First-principles data

compound, space group, system, functional, remark, result
interstitial C at the asymmetric 52.2° grain boundary (3 -4 0)/(2 -11 10) (Σ75) in fcc Cu, -, "site ranked 64 of 70 from the most stable by a learned potential, 1.04 solute atoms per nm²", PBEsol + Landauer transport, the same calculation in r2SCAN missed its lab check on pure metals' clean boundaries; may depend on the cell's size; may not be converged, excess specific resistance relative to the clean boundary 0.064 fΩ m²; area-normalized resistance 0.259 fΩ m²; mean electron reflection probability 23.3 %; specific Landauer conductance (per unit area) 0.8971 ×10¹⁵ S/m²
a-In–Ga–Zn–O with cation ratio In:Ga:Zn = 1:3:6, -, "O atom (bonded to 2 Ga and 1 Zn at 1.79 to 1.96 Å), melt-quench model no. 1, without defects", r2SCAN with semicore states, such values missed their lab check; a learned potential made the glass, ¹⁷O quadrupolar coupling constant C_Q 4.91 MHz
α-Al2O3, -, "vanadium substitutional on Al, μ_i = μ_i(pure element) for every species", HSE06, a hybrid suits this metal reservoir poorly; not checked against measurements, defect formation energy E^f for a mid-gap Fermi level 1.26 eV; lowest-formation-energy charge state at midgap 0.00 e; formation energy at the VBM for charge state +2 -2.77 eV; formation energy at the VBM for charge state +1 -1.41 eV; formation energy at the VBM for charge state 0 1.26 eV; formation energy at the VBM for charge state -1 6.35 eV
HCN on the Si-terminated (111) surface of NiSi2, -, -, optB88-vdW//rev-vdW-DF2, the same calculation in rev-vdW-DF2 missed its lab check, "ΔE_ads (negative for stable adsorption) -0.86 eV; formation energy relative to CH4(g), NH3(g) and H2(g) 2.23 eV"
non-crystalline GeSe2, -, "reaction Se-Se + HF → Se-F + H-Se of one molecule with one Se-Se bond, at one 2.41 Å bond picked for a low transition state and for a low product, with the attacked Se bonded to 1 Ge and 1 Se, and the leaving Se to 1 Ge and 1 Se at an angle of 86° to the bond", transition-state theory on r2SCAN+rVV10, not checked against measurements; a learned potential made the glass; may be several orders of magnitude too high; no tunnelling or back reaction, "log10 rate coefficient (s⁻¹, molecule already at the bond, 25 °C) -11.2; log10(r/s⁻¹) for the per-bond rate r at 25 °C and an equilibrium gas pressure of 1 bar -11.2"
wurtzite AlN, P63mc, "C on Al's site, charge +2, spin 1/2, about Cs symmetry, nucleus: Al with 4 N at 1.86 to 1.88 Å, 1.88 Å from the atom with the most spin, mean of 2 alike", PBEsol on HSE06 geometries, -, ²⁷Al nuclear quadrupole coupling constant (NQCC) -3.49 MHz; site spin magnetisation (Voronoi-cell integration) 0.002 electrons
gas-phase ion-pair formation e⁻ + guan → (CH3)2NC(N)NCH(CH3)2⁺ (rearranged) + iPr⁻ + e⁻, -, "parent molecule: the neutral radical of the N,N'-diisopropyl-2-dimethylamidoguanidinato ligand", PBE0-D3(BJ)//ωB97X-D3(BJ), not checked against measurements, thermodynamic threshold (T = 0 K) 8.27 eV
O⁺ + F + 2e⁻ channel of gas-phase OF electron ionization, -, -, B2GP-PLYP-D3(BJ)//ωB97X-D3(BJ), not checked against measurements, thermodynamic threshold (T = 0 K) 15.68 eV
wurtzite GaN, P6_3mc, "As_Ga, q = +2", PBEsol, -, As-N bond length (4 nearest N atoms) 1.85 Å; k_stretch(As–N) for the 4 nearest N atoms 12.2 eV/Å²
CH3CH2I* → CH2CH2I* + H* on Rh(111), -, -, r2SCAN+rVV10//rev-vdW-DF2, the same calculation in rev-vdW-DF2 missed its lab check; the slab's lower magnetic state isn't used; a reactant or product has no intact minimum; further bonds break past the saddle, "E_TS − E_IS, with the adsorbed reactant as initial state 0.21 eV; energy of the activated complex relative to the reactant in the gas phase -1.36 eV"
dissociative attachment process e + HfCl3I → I⁻ + HfCl3 in the gas phase, -, -, ωB97M-V//ωB97X-D3(BJ), not checked against measurements, thermodynamic threshold (T = 0 K) 0.67 eV
β-Si3N4, -, "Sn_Si, charge -1, spin 1/2, about Cs symmetry, nucleus: N with 2 Si at 1.67 to 1.69 Å and 1 Sn at 2.05 Å, 2.05 Å from the atom with the most spin, mean of 2 alike", r2SCAN on HSE06 geometries, this charge is never the stable one; in a test radical the isotropic part was over 25% off the all-electron value, a_iso(¹⁴N) 52.0 MHz; ¹⁴N anisotropic hyperfine constant b (A∥ = a + 2b) 5.76 MHz
gaseous SiEt(OMe), -, name: ethyl(methoxo)silicon, B2GP-PLYP-D3(BJ)//ωB97X-D3(BJ), not checked against measurements, ionization energy without geometry relaxation 8.09 eV; adiabatic ionization energy 7.63 eV; EA (adiabatic) 0.14 eV; VDE of the anion 0.31 eV
NH3* + I* → NH2* + HI* on Al-terminated θ-CuAl2(001), -, -, harmonic transition-state theory on rev-vdW-DF2, "this method missed its lab check on barriers; the barrier may be too low, as DFT didn't follow the whole path", "log10 of the reverse rate constant in s⁻¹ at 300 °C, per site at unit coverages 8.1"
a free-standing (111) film of 5 cation layers cut from polar orthorhombic (Pca21) HfO2, -, "polar axis c, with 4 H2O taken up on each face per 45 Å² cell", PBEsol on r2SCAN+rVV10 geometries, not checked against measurements; some molecules are loosely bound and turn easily; sensitive to the arrangement of H, vacuum level on the side the polarization points toward minus that on the opposite side -1.53 eV
"a-SiOC with 9% C and no H, with a single Al interstitial", -, "net charge +3, Fermi energy at midgap, cell average over ground-state sites", r2SCAN, not checked against measurements; the glass is a bond-switching model, solution energy referenced to bulk Al 3.14 eV; dissolution energy with respect to a free Al atom -0.45 eV